First-principles data

According to r2SCAN, BaS3Sr2 (space group C2/c, no. 15) has an energy of formation of -2.46 eV/atom.

According to HSE06+BSE, GeO8Zr3 (space group I-42m, no. 121) (3 GPa) has a binding energy of the lowest direct exciton of 0.559 eV, an energy of the lowest bright exciton of 5.600 eV and a refractive index at 589 nm with excitons of 2.230.